{"formula": "Y₄CuIn intermetallic", "sg": "P2₁/m", "xc": "HSE06", "computed band gap [eV]": 0.00}
{"formula": "La₆Co₂Pd intermetallic", "sg": "P3̄1m", "xc": "r2SCAN", "computed band gap [eV]": 0.00}
{"formula": "HfZrFe₂Cu intermetallic", "sg": "Cc", "xc": "HSE06", "computed band gap [eV]": 0.00}
{"formula": "V₄Ru₄Ir₅ intermetallic", "sg": "I4/m", "case": "(101) surface plane, 10.5 Å thick film", "xc": "HSE06", "computed band gap [eV]": 0.00}
{"formula": "RbO4I", "sg": "I41/a", "xc": "HSEsol", "computed band gap [eV]": 4.64}
{"formula": "rocksalt cerium monoxide(001)", "case": "9.8 Å thick film", "xc": "HSE03", "computed band gap [eV]": 0.00}
{"formula": "Sc6Ir5", "sg": "Immm", "xc": "r²SCAN+SOC", "computed band gap [eV]": 0.00}
{"formula": "strontium aluminum bismuth oxide Sr₂AlBiO₆", "sg": "I4/m", "xc": "HSE06", "computed band gap [eV]": 2.48}